We ran r2SCAN on HSE06 geometries on the boron-lithium pair (B$_{Si}$–Li$_{i}$) in quartz (SiO$_{2}$) (space group P3$_{2}$21, no. 154) (charge -1, spin 1/2, about C1 symmetry, nucleus: O with 2 Si at 1.60 to 1.70 Å, 1.7 Å from the atom with the most spin) (remark: this charge is never the stable one; in a test radical the isotropic part was over 25% off the all-electron value) and found that its ¹⁷O isotropic hyperfine coupling constant is -133 MHz and its ¹⁷O dipolar hyperfine coupling T (A∥ = a$_{iso}$ + 2T) is -21.0 MHz.
We ran r2SCAN with HSE06 band edges on a palladium interstitial in α-quartz GeO$_{2}$ (space group P3$_{1}$21, no. 152) (remark: a lower state may be missing; an unsure finite-size correction) and found that its ZPL (e⁻ capture at q = +2) is 3.74 eV, its reorganization energy for electron capture by the q = +2 defect is 1.54 eV, its average phonon energy ⟨ħω⟩ for electron trapping at a defect of charge +2 is 42 meV, its classical barrier for nonradiative electron capture in the +2 charge state is 0.79 eV and its emission linewidth at room temperature for electron capture by the +2 charge state is 0.73 eV.
We ran PBEsol ΔSCF on r2SCAN geometries on the boron-vacancy pair (B$_{Be}$–V$_{O}$) in wurtzite BeO (space group P6$_{3}$mc, no. 186) (charge +1, atom: O with 1 B at 1.53 Å and 3 Be at 1.71 to 1.74 Å, 1.5 Å from the defect) (remark: such values missed their lab check) and found that its binding-energy shift of the O 1s photoemission peak from its position in the defect-free material is 1.23 eV.
We ran r2SCAN on Sn substituting for Si at the (011) twin boundary in MnP-type NiSi (substituting for Si 0.9 Å from the boundary plane, one solute atom per 0.66 nm²) (remark: not checked against measurements) and found that its energy change on moving the solute from a substitutional site in bulk NiSi to the segregation site is -0.15 eV.